Computed values

When gaseous RhO(OH)2 (name: dihydroxooxorhodium) is calculated with binary-encounter-Bethe (BEB) theory on G0W0 levels//ωB97X-D3(BJ) (remark: not checked against measurements), the total ionisation cross section σ_ion for 100 eV electrons is 11.0 Å², the total ionisation cross section σ_ion for 200 eV electrons is 9.43 Å², the total ionisation cross section σ_ion for 500 eV electrons is 5.93 Å² and the total ionisation cross section σ_ion for 1000 eV electrons is 3.69 Å².
We ran binary-encounter-Bethe (BEB) theory on G0W0 levels//ωB97X-D3(BJ) on gaseous GaCl2Br (name: bromodichlorogallium) (remark: not checked against measurements) and found that its total ionisation cross section σ_ion for 100 eV electrons is 12.5 Å², its total ionisation cross section σ_ion for 200 eV electrons is 9.88 Å², its total ionisation cross section σ_ion for 500 eV electrons is 5.92 Å² and its total ionisation cross section σ_ion for 1000 eV electrons is 3.66 Å².
When gaseous SiF4(NMe3) (name: tetrafluoro(trimethylamine)silicon) is calculated with binary-encounter-Bethe (BEB) theory on G0W0 levels//ωB97X-D3(BJ) (remark: not checked against measurements), the total ionisation cross section σ_ion for 100 eV electrons is 17.1 Å², the total ionisation cross section σ_ion for 200 eV electrons is 14.8 Å², the total ionisation cross section σ_ion for 500 eV electrons is 9.29 Å² and the total ionisation cross section σ_ion for 1000 eV electrons is 5.79 Å².
When gaseous PtCl2 (name: platinum dichloride) is calculated with binary-encounter-Bethe (BEB) theory on G0W0 levels//ωB97X-D3(BJ) (remark: not checked against measurements), the total ionisation cross section σ_ion for 100 eV electrons is 12.4 Å², the total ionisation cross section σ_ion for 200 eV electrons is 9.82 Å², the total ionisation cross section σ_ion for 500 eV electrons is 5.77 Å² and the total ionisation cross section σ_ion for 1000 eV electrons is 3.50 Å².
We ran binary-encounter-Bethe (BEB) theory on G0W0 levels//ωB97X-D3(BJ) on gaseous InCl2Br (name: bromodichloroindium) (remark: not checked against measurements) and found that its total ionisation cross section σ_ion for 100 eV electrons is 13.9 Å², its total ionisation cross section σ_ion for 200 eV electrons is 11.0 Å², its total ionisation cross section σ_ion for 500 eV electrons is 6.45 Å² and its total ionisation cross section σ_ion for 1000 eV electrons is 3.93 Å².
We ran binary-encounter-Bethe (BEB) theory on G0W0 levels//ωB97X-D3(BJ) on gaseous Si(OMe)3(OtBu) (name: (tert-butoxy)trimethoxysilane) (remark: not checked against measurements) and found that its total ionisation cross section σ_ion for 100 eV electrons is 29.7 Å², its total ionisation cross section σ_ion for 200 eV electrons is 24.1 Å², its total ionisation cross section σ_ion for 500 eV electrons is 14.4 Å² and its total ionisation cross section σ_ion for 1000 eV electrons is 8.79 Å².
We ran binary-encounter-Bethe (BEB) theory on G0W0 levels//ωB97X-D3(BJ) on gaseous BMe3(OH2) (name: aquatrimethylboron) (remark: not checked against measurements) and found that its total ionisation cross section σ_ion for 100 eV electrons is 14.4 Å², its total ionisation cross section σ_ion for 200 eV electrons is 11.3 Å², its total ionisation cross section σ_ion for 500 eV electrons is 6.61 Å² and its total ionisation cross section σ_ion for 1000 eV electrons is 4.00 Å².
We ran binary-encounter-Bethe (BEB) theory on G0W0 levels//ωB97X-D3(BJ) on gaseous SiH3Et (name: ethylsilane) (remark: not checked against measurements) and found that its total ionisation cross section σ_ion for 100 eV electrons is 10.0 Å², its total ionisation cross section σ_ion for 200 eV electrons is 7.67 Å², its total ionisation cross section σ_ion for 500 eV electrons is 4.36 Å² and its total ionisation cross section σ_ion for 1000 eV electrons is 2.61 Å².
We ran binary-encounter-Bethe (BEB) theory on G0W0 levels//ωB97X-D3(BJ) on gaseous SiMe2Br2 (name: dibromodimethylsilane) (remark: not checked against measurements) and found that its total ionisation cross section σ_ion for 100 eV electrons is 16.9 Å², its total ionisation cross section σ_ion for 200 eV electrons is 12.7 Å², its total ionisation cross section σ_ion for 500 eV electrons is 7.18 Å² and its total ionisation cross section σ_ion for 1000 eV electrons is 4.28 Å².
When gaseous SiH(OMe)3 (name: trimethoxysilane) is calculated with binary-encounter-Bethe (BEB) theory on G0W0 levels//ωB97X-D3(BJ) (remark: not checked against measurements), the total ionisation cross section σ_ion for 100 eV electrons is 17.0 Å², the total ionisation cross section σ_ion for 200 eV electrons is 13.9 Å², the total ionisation cross section σ_ion for 500 eV electrons is 8.35 Å² and the total ionisation cross section σ_ion for 1000 eV electrons is 5.11 Å².
When gaseous GeMe2(OMe)2 (name: dimethoxydimethylgermane) is calculated with binary-encounter-Bethe (BEB) theory on G0W0 levels//ωB97X-D3(BJ) (remark: not checked against measurements), the total ionisation cross section σ_ion for 100 eV electrons is 18.9 Å², the total ionisation cross section σ_ion for 200 eV electrons is 15.1 Å², the total ionisation cross section σ_ion for 500 eV electrons is 8.94 Å² and the total ionisation cross section σ_ion for 1000 eV electrons is 5.43 Å².
We ran binary-encounter-Bethe (BEB) theory on G0W0 levels//ωB97X-D3(BJ) on gaseous BBr3 (name: boron tribromide) (remark: not checked against measurements) and found that its total ionisation cross section σ_ion for 100 eV electrons is 13.2 Å², its total ionisation cross section σ_ion for 200 eV electrons is 9.85 Å², its total ionisation cross section σ_ion for 500 eV electrons is 5.50 Å² and its total ionisation cross section σ_ion for 1000 eV electrons is 3.27 Å².
When gaseous InCl3(OH2) (name: aquatrichloroindium) is calculated with binary-encounter-Bethe (BEB) theory on G0W0 levels//ωB97X-D3(BJ) (remark: not checked against measurements), the total ionisation cross section σ_ion for 100 eV electrons is 15.9 Å², the total ionisation cross section σ_ion for 200 eV electrons is 12.8 Å², the total ionisation cross section σ_ion for 500 eV electrons is 7.66 Å² and the total ionisation cross section σ_ion for 1000 eV electrons is 4.69 Å².
We ran binary-encounter-Bethe (BEB) theory on G0W0 levels//ωB97X-D3(BJ) on gaseous RuFCl (name: chlorofluororuthenium) (remark: not checked against measurements) and found that its total ionisation cross section σ_ion for 100 eV electrons is 9.76 Å², its total ionisation cross section σ_ion for 200 eV electrons is 8.12 Å², its total ionisation cross section σ_ion for 500 eV electrons is 4.98 Å² and its total ionisation cross section σ_ion for 1000 eV electrons is 3.07 Å².
When gaseous WO2(OH)2 (name: dihydroxodioxotungsten) is calculated with binary-encounter-Bethe (BEB) theory on G0W0 levels//ωB97X-D3(BJ) (remark: not checked against measurements), the total ionisation cross section σ_ion for 100 eV electrons is 11.3 Å², the total ionisation cross section σ_ion for 200 eV electrons is 9.75 Å², the total ionisation cross section σ_ion for 500 eV electrons is 6.12 Å² and the total ionisation cross section σ_ion for 1000 eV electrons is 3.81 Å².
We ran binary-encounter-Bethe (BEB) theory on G0W0 levels//ωB97X-D3(BJ) on gaseous IrOF (name: fluorooxoiridium) (remark: not checked against measurements) and found that its total ionisation cross section σ_ion for 100 eV electrons is 8.02 Å², its total ionisation cross section σ_ion for 200 eV electrons is 6.88 Å², its total ionisation cross section σ_ion for 500 eV electrons is 4.33 Å² and its total ionisation cross section σ_ion for 1000 eV electrons is 2.70 Å².